compound	space group	system	functional	result
ordered Zr0.5Ti0.5C	R-3m, No. 166	neutral titanium on the zirconium site, calculated in a cell of 28 atoms	GGA-PBE	density of electronic states g(E) within roughly 0.4 eV on either side of the Fermi level 0.171 states/eV per atom
SnPb4Se5	I4/mmm, No. 139	(100) surface plane, 4.3 Å thick	vdW-DF-cx	IP 4.7 eV
rhombohedral Bi2Se3	-	ultrathin sheet, 1-layer	MACE-MPA-0+D3(BJ) (machine-learned potential)	cleavage energy E_cl 0.4 J/m2
Si	-	(111) surface plane, H-passivated thin film, t = 15.8 Å	r²SCAN	IP 4.9 eV